Simulation summary

Calculations on orthorhombic AgCu2AsS4 (Pmn21) with r²SCAN+rVV10 yield a ρ of 4.74 g/cm³, an energy above the lowest-energy combination of other phases of 27 meV/atom and an atomisation energy per atom of 3.59 eV per atom.

With r²SCAN+rVV10, we obtain for the (100) surface of CdGa2SnAs4 (I-42m) an E_surf of 0.8 J/m^2.

Calculations on VS (P63/mmc) with r²SCAN+rVV10 yield a net spin moment of 0.0 μB/atom.

With r²SCAN+U+rVV10, we obtain for tetragonal ZrSnGeO6 (P42nm) a theoretical electronic band gap of 3.3 eV.

With r²SCAN, we obtain for nickeline (nickel monoarsenide) a ρ of 7.87 g/cm³, an energy above the lowest-energy combination of other phases of 8 meV/atom, an atomisation energy per atom of 4.05 eV per atom and a density of states at the Fermi level of 0.46 per eV per atom. When it is measured, the density is 7.57 g/cm³ (hexagonal).

With r²SCAN+rVV10, we obtain for SnRu2Se4 (Pc) an E_f of -0.4 eV per atom.

Calculations on tetragonal NaGaCr2O4 (I-42m) with r²SCAN+U yield a largest atomic magnetic moment of 2.95 μB, a magnetization of 0.00 T and an E(lowest non-FM order) − E(FM) of -138 meV per magnetic atom.

Calculations on the L21 Ni2VGa(111) surface (no spin) with r²SCAN yield an electron work function of 4.8 eV.

Calculations on monoclinic ZrO2 (zirconium oxide) (C2/c) (no spin) with r²SCAN yield a theoretical electronic band gap of 4.7 eV. Experimentally, ZrO2 (phase not stated) has a band gap of 5.7 eV (approximate).

Calculations on orthorhombic Mg2HfSe4 (Cmmm) with r²SCAN+rVV10 yield a mean atomic volume of 23 A^3/atom.

Calculations on Nb3N4 (C2/m) with r²SCAN yield an E_f of -1.2 eV per atom.

With r²SCAN+U, we obtain for SrFeMoO4 (Pmc21) a shear modulus of elasticity of 84 GPa and a Young's modulus of 216 GPa.

With r²SCAN, we obtain for tetragonal Ca4TiO2S4 (I4/mmm) (no spin) a mean atomic volume of 19 A^3/atom.

Calculations on rhombohedral Li2Y2Sn2Mo9O24 (R3m) with r²SCAN+rVV10 yield a net spin moment of 0.0 μB/atom.

With r²SCAN, we obtain for InAlSnO4 (C2/m) a mean atomic volume of 14 A^3/atom.

With r²SCAN, we obtain for Ag2HfTiO5 (Cmm2) an E_f of -2.4 eV per atom.

Calculations on orthorhombic SrZn2AsP (Pnma) with r²SCAN yield a net spin moment of 0.0 μB/atom.

With r²SCAN+U, we obtain for CoMnSc2O6 (P31m) an E_f of -2.7 eV per atom.

With r²SCAN+rVV10, we obtain for Cu3As2 (Cmcm) an E_f of 0.1 eV per atom.

Calculations on ZnBe2Te3 (I-4m2) with r²SCAN+rVV10 yield a net spin moment of 0.0 μB/atom.

Calculations on rhombohedral TiO2(CO2) (R-3m) with r²SCAN+rVV10 yield a net spin moment of 0.0 μB/atom.

Calculations on triclinic Y2CoTi2N5 (P-1) with r²SCAN yield a mean atomic volume of 11 A^3/atom.

With r²SCAN, we obtain for orthorhombic Nd2PdPb (Pmn21) an E_f of -0.8 eV per atom.

With r²SCAN, we obtain for ZrOsTe (F-43m) a net spin moment of 0.0 μB/atom.